formula	symmetry	method	remark	result
Nb₂MoRu	Fm3̄m, No. 225	PET-OMAD-S (machine-learned potential)	-	Hill shear modulus 93.79 GPa; polycrystalline Young's modulus (Hill) 246.8 GPa; C11 394.0 GPa; C12 138.4 GPa; C44 76.11 GPa; Voigt-Reuss-Hill Poisson ratio ν_VRH 0.316
LaCuP2	I-4m2	DFT (PBEsol)	-	lowest optical phonon frequency at Γ (imaginary shown as negative) 92.65 cm-1
LaScSe₂	P4/mmm, No. 123	PET-OMat-S (machine-learned potential)	-	ΔEf -1.7 eV atom⁻¹
Mn2Fe2InGa3	Fmmm	SevenNet-l3i5 (machine-learned potential)	not the ground state	ΔEf 0.0 eV atom⁻¹